First-principles data

- SrPbSeS (space group P4/mmm): G0W0@r2SCAN, with spin-orbit coupling where it matters, averaged at 300 K, over all directions mean hole mass by G0W0 0.13 mₑ
- NiOsTe4 (space group P21/c): r2SCAN density 9.24 g/cm³, cohesive energy 3.77 eV/atom, states at Fermi level 0.112 per eV per atom